compound  case  method  remark  result
amorphous In-Zn-O with In:Zn = 1:1  O atom (bonded to 2 In and 2 Zn at 2.02 to 2.18 Å), undefected host, quenched structure no. 4  r²SCAN  such values missed their lab check; a learned potential made the glass  C_Q(¹⁷O) -2.37 MHz; EFG asymmetry parameter η 0.22
InGaZnO4 (amorphous, low density, 5.24 g/cm³)  O atom (bonded to 2 Ga at 1.77 to 1.80 Å), undefected host, quenched structure no. 5  HSE06 on r²SCAN geometries  such values missed their lab check; a learned potential made the glass  C_Q(¹⁷O) 5.21 MHz
amorphous indium gallium zinc oxide with an atomic ratio of In:Ga:Zn = 1:3:2  O atom (bonded to 2 Ga and 1 Zn; 3.67 Å from the defect) at interstitial H (charge -1; as a hydroxyl; nearest metals Ga at 2.3 Å, Zn at 2.5 Å, Ga at 2.8 Å, Zn at 2.8 Å and Ga at 2.9 Å)  HSE06 on r²SCAN geometries  such values missed their lab check; a learned potential made the glass; metals trap two of the electrons, and in HSE06 such forms are almost never as stable as charge +1  C_Q(¹⁷O) 4.86 MHz